Simulation summary

At the LDA level, anatase-type TiO2 doped with 2 Ti-site La and 2 O-site Cl per 8 formula units (lowest arrangement found, stress-free, space group P-1, the ideal anatase cell's axes a ≤ b) (remark: the same calculation in r2SCAN+rVV10 missed its lab check; the anatase cell is probably only metastable; the anatase cell is partly reconstructed) shows a frequency of the a-polarised soft phonon of 494 cm⁻¹, a soft-mode frequency ω_s in the b direction of 226 cm⁻¹, a soft-mode frequency along the c axis of 92 cm⁻¹, a fraction of the a-axis ionic permittivity due to the soft mode of 0.11, a relative weight of the soft mode in the phonon part of the permittivity (E ∥ b) of 0.24 and a soft-mode dielectric strength normalised to the sum over all polar phonons (E ∥ c) of 0.10. According to PBEsol, rutile TiO2 with 2 Y for Ti and 1 Mo for Ti in 8 formula units (lowest arrangement found, stress-free, space group Imm2, the ideal rutile cell's axes a ≤ b) (remark: the same calculation in r2SCAN+rVV10 missed its lab check; the cell is polar, so this may be a frozen ferroelectric's response; undoped rutile TiO2 comes out much too soft) has a frequency of the a-polarised soft phonon of 156 cm⁻¹, a soft-mode frequency ω_s in the b direction of 156 cm⁻¹, a soft-mode frequency along the c axis of 68 cm⁻¹, a fraction of the a-axis ionic permittivity due to the soft mode of 0.42, a relative weight of the soft mode in the phonon part of the permittivity (E ∥ b) of 0.42 and a soft-mode dielectric strength normalised to the sum over all polar phonons (E ∥ c) of 0.24. At the r2SCAN+rVV10 level, rock-salt ZnO (stress-free, space group Fm-3m, pseudocubic axes a ≤ b ≤ c) (remark: this method missed its lab check) shows a frequency of the a-polarised soft phonon of 265 cm⁻¹, a soft-mode frequency ω_s in the b direction of 265 cm⁻¹, a soft-mode frequency along the c axis of 265 cm⁻¹, a fraction of the a-axis ionic permittivity due to the soft mode of 1, a relative weight of the soft mode in the phonon part of the permittivity (E ∥ b) of 1 and a soft-mode dielectric strength normalised to the sum over all polar phonons (E ∥ c) of 1. At the r2SCAN+rVV10 level, perovskite SrTiO3 with 1 Y for Ti and 1 interstitial H in 8 formula units (lowest arrangement found, stress-free, space group P1, pseudocubic axes a ≤ b ≤ c) (remark: this method missed its lab check; the cell is polar, so this may be a frozen ferroelectric's response; omits the quantum motion that keeps real SrTiO3 non-polar) shows a frequency of the a-polarised soft phonon of 194 cm⁻¹, a soft-mode frequency ω_s in the b direction of 128 cm⁻¹, a soft-mode frequency along the c axis of 51 cm⁻¹, a fraction of the a-axis ionic permittivity due to the soft mode of 0.18, a relative weight of the soft mode in the phonon part of the permittivity (E ∥ b) of 0.16 and a soft-mode dielectric strength normalised to the sum over all polar phonons (E ∥ c) of 0.19. According to r2SCAN+rVV10, rutile TiO2 with 1 Al for Ti and 1 P for Ti in 16 formula units (lowest arrangement found, stress-free, space group P1, the ideal rutile cell's axes a ≤ b) (remark: this method missed its lab check; the rutile cell can't hold a distortion that may lower it; the cell is polar, so this may be a frozen ferroelectric's response; undoped rutile TiO2 comes out much too soft) has a frequency of the a-polarised soft phonon of 67 cm⁻¹, a soft-mode frequency ω_s in the b direction of 67 cm⁻¹, a soft-mode frequency along the c axis of 67 cm⁻¹, a fraction of the a-axis ionic permittivity due to the soft mode of 0.30, a relative weight of the soft mode in the phonon part of the permittivity (E ∥ b) of 0.15 and a soft-mode dielectric strength normalised to the sum over all polar phonons (E ∥ c) of 0.34. At the LDA level, TiO2 (anatase, 8 f.u. cell, 1 Sn in place of Ti) ((001) film at -2% biaxial strain, space group P-42m, the ideal anatase cell's axes a ≤ b) (remark: the same calculation in r2SCAN+rVV10 missed its lab check; its symmetry isn't settled; r2SCAN+rVV10 missed a lab check of how strain shifts anatase's soft mode) shows a frequency of the a-polarised soft phonon of 260 cm⁻¹, a soft-mode frequency ω_s in the b direction of 260 cm⁻¹, a soft-mode frequency along the c axis of 307 cm⁻¹, a fraction of the a-axis ionic permittivity due to the soft mode of 0.40, a relative weight of the soft mode in the phonon part of the permittivity (E ∥ b) of 0.40 and a soft-mode dielectric strength normalised to the sum over all polar phonons (E ∥ c) of 0.34. According to PBEsol, rutile TiO2 with 2 Al for Ti and 1 O vacancy in 8 formula units (lowest arrangement found, (101) film clamped to the lattice of RuO2, space group P1, the ideal rutile cell's axes) (remark: the same calculation in r2SCAN+rVV10 missed its lab check; r2SCAN+rVV10 missed a lab check of how strain shifts anatase's soft mode; undoped rutile TiO2 comes out much too soft) has a frequency of the a-polarised soft phonon of 266 cm⁻¹, a soft-mode frequency ω_s in the b direction of 266 cm⁻¹, a soft-mode frequency along the c axis of 127 cm⁻¹, a fraction of the a-axis ionic permittivity due to the soft mode of 0.17, a relative weight of the soft mode in the phonon part of the permittivity (E ∥ b) of 0.14 and a soft-mode dielectric strength normalised to the sum over all polar phonons (E ∥ c) of 0.27. According to LDA, rutile-structured TiO2 with Ti-site co-substitution of 1 Be and 2 Sb per 8-f.u. supercell (lowest arrangement found, stress-free, space group P1, the ideal rutile cell's axes a ≤ b) (remark: the same calculation in r2SCAN+rVV10 missed its lab check; the rutile cell is partly reconstructed; the cell is polar, so this may be a frozen ferroelectric's response; undoped rutile TiO2 comes out much too soft) has a frequency of the a-polarised soft phonon of 99 cm⁻¹, a soft-mode frequency ω_s in the b direction of 116 cm⁻¹, a soft-mode frequency along the c axis of 158 cm⁻¹, a fraction of the a-axis ionic permittivity due to the soft mode of 0.18, a relative weight of the soft mode in the phonon part of the permittivity (E ∥ b) of 0.11 and a soft-mode dielectric strength normalised to the sum over all polar phonons (E ∥ c) of 0.17.